DFT results

1. Zr2TiS6, neutral vacant Zr site (Va_{Zr}) in a sheet, 27-atom simulation cell: HISS calculated widest DOS gap near the Fermi level EF 2.229 eV, calculated E_gap (HOMO-LUMO) 2.229 eV
2. HfZrS2Te2, Bi substituting for Te (next to 2 Hf and 1 Zr) in a sheet, 12.5% Bi: optB88-vdW vacuum work function 5.20 eV
3. Pt2AgSe4 (space group I41/amd), Pd dopant on a Pt site (Pd_{Pt}), 1 out of 8: MS-PBEl (remark: doubtful: it includes the strain energy of another functional's geometry) energy of substitution -0.04 eV
4. In2Se5(100) (space group I4/m), 3.6-Å-thick slab: PBEsol γ_surf 0.42 J/m²
5. PdAu6Cu (space group P4/mmm), neutral vacant Au site (Va_{Au}) (next to 8 Au and 4 Pd), 32-atom simulation cell: r2SCAN+SOC DOS near EF (about ±0.4 eV) 0.319 states/eV per atom
6. rubidium aluminate(110) (space group I-42d), 11.9-Å-thick slab: PBEsol γ_surf 1.19 J/m²
7. Rh2Te (space group P31m): HSE12 DOS near EF (about ±0.4 eV) 0.321 states/eV per atom
8. TiTaNi2Si2 (space group Amm2), neutral Si vacancy (10-fold site), 24-atom cell: r2SCAN+SOC DOS near EF (about ±0.4 eV) 0.607 states/eV per atom
9. CsRbH2Br2Cl2 (space group C2): PBEsol (remark: doubtful) directional harmonic mean hole mass ⟨1/mh*⟩⁻¹ 1.349 m_0
10. TiNbAl3Pt3 (space group Pmm2): HSE06 isotropic aggregate VS 2.692 km/s, Debye temperature from elastic wave velocities 359.7 K
11. Ca5NbN4F2 (space group Amm2), neutral F vacancy, 36-atom cell, from the pure elements: PBEsol energy of formation 5.38 eV
12. YTiVIr2 (space group F222): MACE-MPA-0 (machine-learned potential) (remark: doubtful: it relaxed to a cell whose proportions differ from the given one's by over 8%) bulk elastic modulus 128 GPa
13. YScGa (space group P4/nmm), Zr substituting for Y, 1 in 8: HSE06 DOS near EF (about ±0.4 eV) 0.731 states/eV per atom
14. MgSc2Sn2(100) (space group P4/mbm), 3.7-Å-thick slab: r2SCAN+rVV10 γ_surf 1.32 J/m²
15. Zr6NbMoC8 (space group C2/m), neutral vacant Zr site (Va_{Zr}) (site 2 of 3), 48-atom simulation cell: PBEsol DOS near EF (about ±0.4 eV) 0.333 states/eV per atom
16. Ag2Zn2Sn (space group P4/mbm), Li dopant on a Zn site (Li_{Zn}), 1 out of 12: r²SCAN energy of substitution -0.69 eV
17. tin(II) chloride (space group C2/m), neutral vacant Cl site (Va_{Cl}) (site 2 of 3), 27-atom simulation cell: r2SCAN+rVV10 total spin moment ms of the cell 1 Bohr magnetons, largest atomic spin magnetic moment 0.253 Bohr magnetons
18. TaMo3C2N2 (space group P-6m2), Cl dopant on a C site (Cl_{C}), 1 out of 8: SCAN+rVV10 DOS near EF (about ±0.4 eV) 0.272 states/eV per atom
19. Mn2Au4Pd3 (space group C2/m): HSE03 (remark: not the ground state) DOS near EF (about ±0.4 eV) 0.301 states/eV per atom, electron spin polarization in an energy window around EF -11.98 %, largest atomic spin magnetic moment 4.538 Bohr magnetons
20. Nb2Sn (space group I4/mmm), (001) surface, 4.5 Å film: PBEsol vacuum work function 3.57 eV
21. RuAl5 (space group I4/mcm): LAK DOS near EF (about ±0.4 eV) 0.415 states/eV per atom
22. Sc4Pt2AuAg (space group R-3m), neutral Pt antisite on the Au site (Pt_{Au}), 32 atoms per supercell, pure elements as reference: HSE06 (remark: doubtful: it includes the strain energy of another functional's geometry) energy of formation -1.16 eV
23. digallium pentatelluride (space group I4/m), Ag dopant on a Ga site (Ag_{Ga}), 1 out of 8: r²SCAN energy of substitution 2.06 eV
24. Pt2Ni2Cu2Al9 (space group P-3m1), neutral Ni vacancy, 45-atom cell, from the pure elements: PET-OMat-S (machine-learned potential) energy of formation 2.16 eV
25. ordered GaP0.8As0.2(100) (space group I-4m2), 5.8-Å-thick slab: HSE06 γ_surf 0.87 J/m²
26. Hf2PdCu (space group P4/mmm), Mo dopant on a Hf site (Mo_{Hf}), 1 out of 16: MACE-MPA-0 (machine-learned potential) energy of substitution 0.95 eV
27. LiFeMoO4Cl (space group P21/m), Ga dopant on a Fe site (Ga_{Fe}), 1 out of 4: r²SCAN total spin moment ms of the cell 11 Bohr magnetons, largest atomic spin magnetic moment 3.384 Bohr magnetons
28. IrCo4Ni2 (space group R3m): r²SCAN DOS near EF (about ±0.2 eV) 0.938 states/eV per atom, electron spin polarization in an energy window around EF -59.42 %, largest atomic spin magnetic moment 2.000 Bohr magnetons
29. ordered Hf0.625Ti0.375C (space group P1), neutral vacant Ti site (Va_{Ti}) (site 1 of 3), 48-atom simulation cell: r²SCAN average outward relaxation of the first-neighbor shell around the defect 0.103 angstrom, largest displacement magnitude among host-lattice atoms 0.110 angstrom
30. In3AlP3As (space group Pmm2), neutral P-on-Al antisite, 32-atom cell, from the pure elements: PBEsol energy of formation 2.66 eV
31. ordered ZnS0.625Se0.375 (space group R3m), neutral vacant Se site (Va_{Se}) (site 2 of 3), 48-atom simulation cell: HSE06 (remark: doubtful: the step to a band edge, which was taken from another method's bands, may not hold here) calculated widest DOS gap near the Fermi level EF 2.560 eV, calculated E_gap (HOMO-LUMO) 2.560 eV
32. Li4SnPbS4Se2 (space group Cm): HSE06 crystallographic density Dx 3.723 g/cm3, avg. NN distance rNN 2.434 angstrom, cell parameter a 7.033 angstrom, b-axis lattice constant 12.23 angstrom, length of lattice vector c 6.637 angstrom, β angle of the conventional unit cell 90.13 degrees